Simulation summary

transition-state theory on optB88-vdW//r2SCAN+rVV10 run on α-cristobalite SiO₂(101) surface with a single-silanol density of 4.9 nm⁻², reaction O-[C3H9Si]* + MoO2Cl2 → O-MoOCl2(O[C3H9Si])* at a full inhibitor layer of (dimethylamino)trimethylsilane (bound by SiMe3(NMe2) + H* → SiC3H9* + C2H7N; 2.5 per nm²), less one molecule per cell,, 1.63 nm² cell, gas at 10 Pa (remark: not checked against measurements; the product can fall back, so it assumes a further step that takes 1 s; with estimated vibrations) finished: log10 of the site-normalized net reaction rate in s⁻¹ at 250 °C, with competing channels neglected = -14.6, log10 of the site-normalized net reaction rate in s⁻¹ at 400 °C, with competing channels neglected = -11.6, log10 of the site-normalized net reaction rate in s⁻¹ at 550 °C, with competing channels neglected = -10.5